Task: estimate the vdW-DF3-opt1 result for a neutral silicon vacancy defect (next to 2 Ge, 1 Si and 1 Sn) in triclinic Sn$_{5}$Ge$_{2}$Si$_{5}$ (P1, #1) (24-atom supercell, elemental reference states) (remark: doubtful: it includes the strain energy of another functional's geometry).
Answer: defect formation energy 0.95 eV